With ωB97M(2)//PBE0-D3(BJ), we obtain for the gas-phase reaction WF5(hmds) → WF5 + hmds (hmds: bis(trimethylsilyl)amido) (remark: not checked against measurements) a bond dissociation enthalpy at 298 K of 367.9 kJ/mol.
With r²SCAN+rVV10, we obtain for Sn(iPr)(NMe2)3 adsorbed on α-cristobalite SiO2(101) with 4.9 single silanols per nm² (coverage 0.61 per nm², reacted: SnC9H27N3 (with H2 from the surface, on O)) (remark: this method missed its lab check; other products may be lower) a reactive adsorption energy from the gas (negative if exothermic) of -2.02 eV.
With PBEsol (partly with r²SCAN force constants) + T-matrix and Boltzmann transport, we obtain for substitutional Co (Co_Si) in diamond cubic Si (uncharged, spin moment 1 μB per defect, 1e20 defects per cm³) (remark: the same calculation in r2SCAN missed its lab check; leaves out scattering by the defect's spin or reorientation; rough, as its electronic state depends on the k-points) a lattice thermal conductivity at 300 K (free paths limited by boundaries to 20 nm) of 10.8 W/(m K), a lattice thermal conductivity at 300 K (free paths limited by boundaries to 100 nm) of 18.7 W/(m K) and a lattice thermal conductivity at 300 K (free paths limited by boundaries to 1000 nm) of 25.5 W/(m K).
With RPBE ΔSCF on r²SCAN+rVV10 geometries, we obtain for an O atom (in C4CoO4; bonded to C, and to Si of the surface) of reacted Co2(CO)8 (split into 2 × C4CoO4 (on Co and Si)) on bare CoSi2(111), ending in a Si-Co-Si trilayer (coverage 0.91 per nm²) (remark: its lab check passed, but had no case like this; other products may be lower) a core-level O 1s binding energy (from the Fermi level, calibrated to one measured line) of 532.17 eV.
Calculations on the gas-phase ion-pair formation e⁻ + ZnCl(OMe) → Zn(OMe)⁺ + Cl⁻ + e⁻ with ωB97M-V//ωB97X-D3(BJ) (remark: not checked against measurements) yield a thermochemical threshold energy at 0 K of 9.30 eV.
With r²SCAN+rVV10, we obtain for CF₄ adsorbed on H-terminated 4H-SiC(0001), with one H on each top Si atom (coverage 1.02 × 10¹⁴ cm⁻², molecular state) a net Bader charge on the adsorbate of -0.02 e and a vacuum level shift on adsorption of -0.02 eV.
With PBE0-D3(BJ)//ωB97X-D3(BJ), we obtain for gaseous VCp⁻ (sextet, anion of: (cyclopentadienyl)vanadium) (remark: a ground state's spin is unsure) an electronic energy of the quartet relative to the sextet of 0.16 eV.
With ωB97M-V//ωB97X-D3(BJ), we obtain for gaseous GaMe(Me-amd)⁺ (cation of: (N,N'-dimethylacetamidinato)(methyl)gallium) a ground-state spin multiplicity of 1.